DFT results

compound; space group; case; functional; remark; result
OZn; P6_3mc; wurtzite structure, under a constant hydrostatic pressure of 8 GPa, in shear on (0001) along [1-100], other stresses relaxed, stress and strain counted from the hydrostatic state; DFT-r2SCAN; -; "strain normal to the plane (at 21% shear strain) 0.6 %; strain normal to the plane (at 24.5% shear strain) 0.6 %; strain normal to the plane (at 28% shear strain) 0.6 %; strain normal to the plane (at 31.5% shear strain) 0.6 %; strain normal to the plane (at 33.2% shear strain) 0.7 %; strain normal to the plane (at 35% shear strain) 0.7 %"
Ru; P6_3/mmc; in shear on (0001) along [2-1-10], other stresses relaxed; DFT-r2SCAN; past the first instability in r2SCAN; strain normal to the plane (at 21% shear strain) 2.7 %
GaSb; F-43m; under a constant hydrostatic pressure of 8 GPa, in shear on (111) along [11-2], other stresses relaxed, stress and strain counted from the hydrostatic state; DFT-r2SCAN; -; "strain normal to the plane (at 1.4% shear strain) 0.0 %; strain normal to the plane (at 3.5% shear strain) 0.0 %; strain normal to the plane (at 7% shear strain) 0.1 %; strain normal to the plane (at 10.5% shear strain) 0.1 %; strain normal to the plane (at 14% shear strain) 0.1 %; strain normal to the plane (at 17.5% shear strain) 0.0 %"
AlNi; Pm-3m; in shear on (110) along [1-10], other stresses relaxed; DFT-r2SCAN; -; "strain normal to the plane (at 21% shear strain) 2.1 %; strain normal to the plane (at 24.5% shear strain) 2.5 %; strain normal to the plane (at 28% shear strain) 2.9 %; strain normal to the plane (at 31.5% shear strain) 3.4 %; strain normal to the plane (at 35% shear strain) 4.0 %; strain normal to the plane (at 38.5% shear strain) 4.7 %"